First-principles data

We ran r²SCAN+rVV10 on Cs2NaPbBr5 [#36] and found that its E_hull is 37 meV/atom, its cohesive energy is 3.12 eV/atom, its D_calc is 4.45 g/cm³ and its E_form (SOC) is -1.616 eV/atom. We ran r²SCAN+rVV10 on Na2TlAg3Br6 [#12] and found that its E_hull is 38 meV/atom, its cohesive energy is 2.86 eV/atom, its D_calc is 5.55 g/cm³ and its E_form (SOC) is -0.925 eV/atom.